Calculated properties

Mn₂ZrP₂ (space group I4/mmm, tetragonal) by LDA (VWN) -> N(E) within ~0.2 eV of E_F 0.807 states/eV per atom
CoIrRu₄ (space group P3m1, trigonal), [112̄0] axis strained by -2.4%, remaining dimensions unchanged by r²SCAN -> N(E) within ~0.2 eV of E_F 0.834 states/eV per atom, spin polarisation of the electronic states near the Fermi level 0.94 %, largest local magnetic moment (spin contribution) 1.787 Bohr magnetons
PtRh₃Ca₂ (space group R3̄m, rhombohedral), 5 GPa by r²SCAN-L -> N(E) within ~0.2 eV of E_F 0.763 states/eV per atom
GaIr₄Mn₃ (space group Pmmm, orthorhombic), -2.4% biaxial strain parallel to (001) by HSE06 -> N(E) within ~0.2 eV of E_F 0.400 states/eV per atom, spin polarisation of the electronic states near the Fermi level 40.25 %, largest local magnetic moment (spin contribution) 3.875 Bohr magnetons
CoMo₂ (space group I4/mcm, tetragonal) by rMS-RPBEl -> N(E) within ~0.2 eV of E_F 1.021 states/eV per atom
PdMn₂Cr (space group Fm3̄m, cubic) by r²SCAN -> N(E) within ~0.2 eV of E_F 0.757 states/eV per atom, average v_F 2.561 10⁵ m/s, spin polarisation of the electronic states near the Fermi level -10.76 %, largest local magnetic moment (spin contribution) 4.048 Bohr magnetons
SnGe₇C₂ (space group I4̄m2, tetragonal), uniaxial strain ε = +1.5% along [100] by r²SCAN (remark: doubtful) -> N(E) within ~0.2 eV of E_F 0.150 states/eV per atom
CrTi₃HfC₅ (space group R3m, rhombohedral) by HSE12s -> N(E) within ~0.2 eV of E_F 0.087 states/eV per atom
Ga₂Al₄IrCe (space group P4/mmm, tetragonal), shear strain of +6.75% between the [110] and [001] directions by rev-vdW-DF2 (remark: doubtful: the run may have ended in a false, metastable or unconverged electronic or spin state) -> N(E) within ~0.2 eV of E_F 0.707 states/eV per atom
tetragonal IrTi, shear strain of +3.6% between the [001] and [100] directions by N12 -> N(E) within ~0.2 eV of E_F 1.012 states/eV per atom, average v_F 4.169 10⁵ m/s, E_strained − E_unstrained 4.123 meV/atom, shearing stress (τ) 2.538 GPa
IrRu (space group P3̄m1, trigonal), -3% equibiaxial strain in (0001), other strain components zero by r²SCAN (remark: doubtful: the average over energy may be far from the value at the Fermi level itself, and can even change the other way) -> N(E) within ~0.2 eV of E_F 0.802 states/eV per atom
RhV₃Ti₂ (space group R3̄m, rhombohedral), cell parameters taken from Hf₂V₃Rh by AM05 -> N(E) within ~0.2 eV of E_F 0.715 states/eV per atom
Ga₃Co₄Cr (space group P4/mmm, tetragonal), 8 GPa by HISS -> N(E) within ~0.2 eV of E_F 0.349 states/eV per atom, spin polarisation of the electronic states near the Fermi level -32.00 %, largest local magnetic moment (spin contribution) 2.276 Bohr magnetons
ZrLaN₂ (space group R3̄m, rhombohedral), +2.25% equibiaxial strain in (0001), other strain components zero by PBEsol -> N(E) within ~0.2 eV of E_F 0.273 states/eV per atom, average v_F 7.345 10⁵ m/s, E_strained − E_unstrained 17.78 meV/atom, mean in-plane normal stress in the tension-positive convention 8.574 GPa
AgIr₂LiO₆ (space group R3, rhombohedral), uniaxial strain ε = +1% along [112̄0] by PBEsol -> N(E) within ~0.2 eV of E_F 0.632 states/eV per atom, E_strained − E_unstrained 0.494 meV/atom, uniaxial tensile stress (negative in compression) 1.521 GPa
AuAg (space group P21/m) by SCAN+rVV10 -> N(E) within ~0.2 eV of E_F 0.246 states/eV per atom, average v_F 12.14 10⁵ m/s
In₃Y₂Ce (space group P4/mmm, tetragonal) by PBEsol+U -> N(E) within ~0.2 eV of E_F 1.647 states/eV per atom, spin polarisation of the electronic states near the Fermi level 48.64 %, largest local magnetic moment (spin contribution) 0.686 Bohr magnetons
A15 AuZr₃ by OFR2 -> N(E) within ~0.2 eV of E_F 1.046 states/eV per atom
MgPt5Al4 (space group P4/mmm) by HSE06 -> N(E) within ~0.2 eV of E_F 0.262 states/eV per atom
Ag2Co2PtAl5 (space group C2/m) by LDA -> N(E) within ~0.2 eV of E_F 0.436 states/eV per atom
Lu₃PBi₂ (space group P3̄m1, trigonal), -1.5% biaxial strain parallel to (0001) by HSE06 -> N(E) within ~0.2 eV of E_F 0.166 states/eV per atom
AlAg₂ (space group Pmmn, orthorhombic), -1.5% equibiaxial strain in (001), other strain components zero by MS0 -> N(E) within ~0.2 eV of E_F 0.305 states/eV per atom
D022 TaPd3 (space group I4/mmm), +2.4% uniaxial strain along [100], other dimensions held by WC -> N(E) within ~0.2 eV of E_F 0.385 states/eV per atom, average v_F 5.089 10⁵ m/s
CuMn₄Hf₅ (space group P4/mmm, tetragonal), uniaxial strain ε = -2.4% along [110] by SOGGA -> N(E) within ~0.2 eV of E_F 1.048 states/eV per atom, spin polarisation of the electronic states near the Fermi level -37.72 %, largest local magnetic moment (spin contribution) 0.907 Bohr magnetons